Calculated properties

TASK on r2SCAN geometries gives InAlP2 (P-4m2) with C on 6.25% of the In sites (6.8×10²⁰ cm⁻³) (ordered alloy, periodic array of neutral dopants, at the undoped r2SCAN lattice, site symmetry m, no spin-orbit coupling) (remark: not checked against measurements; another form is close in energy, and other methods may prefer it) a C contribution to the conduction band minimum of 1.6 % and a conduction band edge spin splitting (minority minus majority) of -0.004 eV.